Simulation summary

YInS₃ (space group P2₁/m) by QSGW with the vertex -> band gap by QSGW with the vertex 3.74 eV, least direct gap by QSGW with the vertex 3.78 eV
Tm₂RuCd₂ (space group I4/mmm), neutral missing Tm atom (v_Tm) by r2SCAN (remark: 4f moments left out) -> change of the net moment by a vacancy 0.00 μB
Ti₃MnCo₄ (space group R3̄m) by r2SCAN -> largest atomic moment 3.51 μB, magnetisation 0.77 T, size of the spin polarisation at Fermi level 65 %, lead of parallel spins over the best other order 45 meV per magnetic atom
W₆Mo (space group R3̄), (415̄0) surface by r2SCAN -> work function 4.34 eV
YRu₂Si (space group Cmcm), (150) surface by r2SCAN -> surface energy 1.72 J/m²
ordered MgGeAs₁.₅P₀.₅ (space group C2) by DD-RSH-CAM with spin-orbit coupling -> computed band gap 1.90 eV
SrPd₃P₂ (space group C2/m) by r2SCAN -> magnetic moment 0.00 μB per atom
spinel cadmium chromite (space group Fd3̄m) by r2SCAN+U -> magnetic moment 0.86 μB per atom
GdMn₂O₅ (space group Pbam), transition: Néel by r2SCAN fit to orders -> mean-field Néel temperature by the fit to orders 139 K, Curie-Weiss temperature by the fit to orders -51 K
Fe₅Co₄ (space group I4/mmm), (112) surface by r2SCAN -> surface energy 2.81 J/m²
CaNb2O6 (space group Pbcn) by r2SCAN -> computed band gap 4.23 eV
Sc6N5 (space group C2/m), interstitial He by r2SCAN (remark: in a cell of 22 atoms) -> binding energy of one added He atom -2.39 eV, volume that one added He atom takes up 4.0 Å³
GdCuIn (space group P6̄2m), (213̄1) surface by r2SCAN -> surface energy 1.24 J/m²
La₅Cu₆ (space group Cmmm) by r2SCAN (remark: the magnetic order is undecided) -> largest atomic moment 0.10 μB, magnetisation 0.04 T, size of the spin polarisation at Fermi level 1 %
Mn3FeCo4 (space group P4/mmm), (001) surface by RPBE -> adsorption energy of N by RPBE -1.34 eV
AlIr₂O₆ (space group P4₂/mnm) by r2SCAN -> density 9.33 g/cm³, energy above competing phases -9 meV/atom, cohesive energy 5.45 eV/atom, states at Fermi level 0.35 per eV per atom
Zr2BS (space group P63/mmc) by PBEsol -> density 5.85 g/cm³, energy above competing phases 30 meV/atom, states at Fermi level 0.48 per eV per atom
strontium magnesium tungstate (space group I4/m), (112) surface by r2SCAN (remark: perhaps lowered by a distortion) -> surface energy 1.22 J/m²
ZrTi₂O₆ (space group P3̄1m) by r2SCAN -> bulk modulus 223 GPa
Ta₄WSi₃ (space group I4/mcm) by r2SCAN -> formation energy -0.56 eV per atom
Nb3MoO8 (space group Cm) by r2SCAN+U+rVV10 -> largest atomic moment 1.58 μB, magnetisation 0.00 T, lead of parallel spins over the best other order -41 meV per magnetic atom
ZrGa₂ (space group Cmmm) by r2SCAN+rVV10 -> elongation of the equilibrium shape 1.04, flatness of the equilibrium shape 1.17, mean surface energy of the equilibrium shape 1.662 J/m², formation energy of a 5 nm particle -0.402 eV per atom, sphericity of the equilibrium shape 0.93
CaSbF₅ (space group Cmcm), (010) surface by r2SCAN+rVV10 -> surface energy 0.57 J/m²
Pd5GaP (space group P4/mmm) by r2SCAN -> formation energy -0.58 eV per atom
PtAgBi2 (space group P-3m1) by r2SCAN -> volume 24.6 Å³ per atom
Nb₆Sn₅ (space group Immm) by r2SCAN -> density 8.63 g/cm³, energy above competing phases -11 meV/atom, cohesive energy 5.14 eV/atom, states at Fermi level 0.49 per eV per atom; vs measured: density = 8.6 g/cm³
K₂₄Ag₇FeF₄₈ (space group P1̄) by r2SCAN (remark: the magnetic order is undecided) -> magnetic moment 0.11 μB per atom
Cs2SiB4O9 (space group C2) by r2SCAN -> density 3.52 g/cm³, energy above competing phases -10 meV/atom, cohesive energy 6.16 eV/atom
ZnGeTeO₆ (space group P321) by DD-r2SCANH with spin-orbit coupling -> computed band gap 4.92 eV
NiRhAs (space group Pnma), He interstitial defect (Heᵢ) by r2SCAN -> binding energy of one added He atom -3.88 eV, volume that one added He atom takes up 10.4 Å³, change of the cell's net moment with one He atom added 0.00 μB
zinc-blende GaSb (space group F-43m) by r2SCAN+rVV10 -> magnetic moment 0.00 μB per atom
CuCd₂InSe₄ (space group I4̄2m) by r2SCAN+rVV10 -> density 5.69 g/cm³, energy above competing phases 8 meV/atom, cohesive energy 3.15 eV/atom